Simulation summary

## Si(100)-(2×1), with one Cl on each dimer atom, etch step Cl2(g) → Cl (near the surface, with no covalent bond to it) + Cl (on a further Si), with none of the surface's bonds parted (the first reaction of Cl2 near the Si-Ge back bond of (*Ge)SiCl3; once the site has reacted with 2 Cl2; Ge in place of three of the site's Si neighbours), 1.18 nm² cell
transition-state theory on HSE06-D3(BJ)//r2SCAN+rVV10 results
remark: r2SCAN+rVV10 missed its lab check on barriers; a higher saddle may lie on the way; another bond may react more easily; includes the strain of a crowded layer
common logarithm of the reaction frequency per free site in s⁻¹ at 25 °C, gas supplied at 1 Torr: -21.2
common logarithm of the reaction frequency per free site in s⁻¹ at 250 °C, gas supplied at 1 Torr: -11.0
common logarithm of the reaction frequency per free site in s⁻¹ at 600 °C, gas supplied at 1 Torr: -5.5
log10(k/s⁻¹) from the adsorbed state at 25 °C: -15.1
log10(k/s⁻¹) from the adsorbed state at 250 °C: -3.7

## amorphous SiO2 slab terminated with OH at an areal density of 4.1 nm⁻², etch step (*O)Si(OH)3 + H2O(g) → *OH + Si(OH)4(g) (H2O breaking the last Si-O back bond; once the site has reacted with 2 H2O), scission of the 1.63 Å bond at the Si with starting Si-O bonds of 1.61, 1.61, 1.63 and 1.65 Å, in-plane cell area 1.45 nm²
transition-state theory on HSE06-D3(BJ)//r2SCAN+rVV10 results
remark: r2SCAN+rVV10 missed its lab check on barriers; one patch of a glass that a learned potential made; one site of one small amorphous model; the surface is metastable, as it has a lower form
decadic logarithm of the barrier-crossing frequency per vacant site in s⁻¹ from the gas at 1 Torr and 250 °C: -7.4
decadic logarithm of the barrier-crossing frequency per vacant site in s⁻¹ from the gas at 1 Torr and 600 °C: -3.6
log10(k/s⁻¹) for barrier crossing from the adsorbed state at 25 °C: -14.8
log10(k/s⁻¹) for barrier crossing from the adsorbed state at 250 °C: -3.4
log10(k/s⁻¹) for barrier crossing from the adsorbed state at 600 °C: 2.5